Task: estimate the HSE result for an O dangling bond (backed by one Si) near the interface of SiO2 on Si(001) under 1.5% biaxial tension (5.4 Å from interface 1 on the amorphous SiO2 side) (remark: one site in one model; one charge is only metastable; this method missed its lab check).
Answer: mass-weighted distortion ΔQ (0/-1) 2.6 amu^½ Å

Q: What does HSE give for the V_O-Hf_In associate in InGaZnO4 in #10 (ordered cations, In site: 6 O, ⟨d⟩ = 2.19 Å, O site: 1 Ga + 3 In, ⟨d⟩ = 2.15 Å, M = 0 μB (q = +3) and 1 μB (q = +2)) (remark: one charge is never the lowest (negative U); the pair isn't bound at some charges)?
A: The E(3+/2+) - E_VBM is 2.72 eV and the E_CBM - E(3+/2+) is 0.30 eV.

Q: What does r²SCAN+rVV10 give for Pd_In in zinc-blende InAs in #216 (remark: the spin is unsure; a lower state may be missing)?
A: The unpaired-electron count n_unp at a net charge of 0 is 1 and the Pd site-projected magnetic moment inside the PAW augmentation sphere, defect charge 0 is 0.31 Bohr magnetons.

Task: estimate the DD-PBE0 on HSE06 geometries result for the V_O-V_Al associate in θ-Al2O3 (charge +2, spin 3/2, on the Al site with 4 O at a mean 1.77 Å and the O site with 3 Al at a mean 1.83 Å, about Cs symmetry, nucleus: Al with 4 O at 1.76 to 1.79 Å, 5.98 Å from the atom with the most spin, mean of 2 alike) (remark: the ground state is unsure; the isotropic part lacks core polarization).
Answer: ²⁷Al Fermi contact coupling A_iso -4.90 MHz and ²⁷Al anisotropic hyperfine constant b (A∥ = a + 2b) 0.33 MHz

Q: What does rev-vdW-DF2 give for Ru(C2H5)Cp(CO)2 adsorbed on Ru(0001) precovered with 10.1 H per nm² (surface cell area 1.59 nm²) (remark: the search may have missed a lower arrangement of the layer)?
A: The minimum Ru-Ru bond length between adsorbate and surface is 2.75 angstrom, the shortest adsorbate-to-substrate C–Ru bond distance is 1.95 angstrom, the shortest adsorbate-to-substrate O–Ru bond distance is 2.15 angstrom, the longest intra-adsorbate Ru-C bond length is 2.32 angstrom, the max. C-C bond length (adsorbate) is 1.51 angstrom and the longest intra-adsorbate C-O bond length is 1.27 angstrom.

Q: What does GGA-PBEsol give for La,Al-codoped t-Hf0.5Zr0.5O2 (P42/nmc) with 3.12% La and 3.12% Al on the cation sublattice and 1.56% of O sites vacant for charge compensation (σ = 0, single SQS configuration, Hf15Zr15LaAlO63) (remark: the same calculation in r2SCAN+rVV10 missed its lab check; the tetragonal cell is distorted, and is tetragonal only on average; the cell is held, and may deform if free)?
A: The ε_r^S (static, mean) is 32.6, the smallest principal static relative permittivity, strain-clamped is 27.1, the intermediate principal low-frequency dielectric constant at constant strain, ionic plus electronic is 30.4 and the ε_max^S (static, largest principal value) is 40.1.

Task: estimate the GGA-PBEsol result for antisite disorder in WSi2 in I4/mmm (long-range order parameter 0.50, where 1 is ordered and 0 random) (remark: the lattice partly rebuilt itself on relaxing; a cell changed shape, which a film might not allow).
Answer: volumetric mass density 9.35 g/cm3 and volume change relative to the perfect crystal with the same number of lattice sites (uncertainty at least 0.5 percentage points) 6.5 %

Q: What does CCSD(T)//ωB97X-D3(BJ) give for the gas-phase ion-pair formation e⁻ + Ga(tBu) → Ga⁺ + tBu⁻ + e⁻ (remark: not checked against measurements)?
A: The thermochemical threshold E_th(0 K) is 8.22 eV.

Task: estimate the harmonic transition-state theory on r²SCAN+rVV10//rev-vdW-DF2 result for the reaction CH2OH* → HCHO* + H* on Si-terminated CoSi2(111) (remark: the same calculation in rev-vdW-DF2 missed its lab check on barriers).
Answer: base-10 logarithm of the forward reaction rate constant in s⁻¹ at 200 °C 6.3, base-10 logarithm of the forward reaction rate constant in s⁻¹ at 300 °C 7.3, base-10 logarithm of the forward reaction rate constant in s⁻¹ at 400 °C 8.0 and log10 k_b (s⁻¹ per site, unit coverages) at 300 °C 2.8

Q: What does r²SCAN on HSE06 geometries give for the H_i-C_N associate in 2H-AlN (charge -1, spin 1/2, about Cs symmetry, nucleus: N with 4 Al at 1.87 to 1.90 Å, 2.62 Å from the atom with the most spin) (remark: this charge is never the stable one; in a test radical the isotropic part was over 25% off the all-electron value)?
A: The isotropic hyperfine parameter A_iso of ¹⁴N is 9.54 MHz and the dipolar hyperfine coupling T of ¹⁴N (A∥ = A_iso + 2T) is 1.70 MHz.

Task: estimate the LC-ωPBE-D3(BJ)/SMD//B3LYP-D4 with no outer waters result for the aqueous conversion of [Ni(C4H5NO4)(H2O)3] (octahedral, triplet, ligand bound by 1 amine N and 2 carboxyl O) to [Ni(C4H5NO4)(H2O)4] (octahedral, triplet, ligand bound by 1 amine N and 1 carboxyl O) (balanced by liquid water; ligand, in any protonation state: L-aspartate) (remark: not checked against measurements).
Answer: ΔG° at 25 °C 26.5 kJ mol⁻¹

Task: estimate the TASK result for a Si vacancy with added 2 H near the interface of Si3N4 on Si(001) (depth in Si = 3.8 Å, relative to interface 1) (remark: one site in one model; shallow levels aren't counted).
Answer: thermodynamically stable charge state with the Fermi level at the Si valence band maximum 1 e and defect charge state with the Fermi level at the Si conduction band edge -1 e